DFT results

Calculations on SrTh₃RuS₃ (space group P4/mmm) with r²SCAN+rVV10 yield an incompressibility of 89 GPa. Calculations on Ru₂TaIn (space group Fm-3m) with r²SCAN+rVV10 yield an incompressibility of 249 GPa.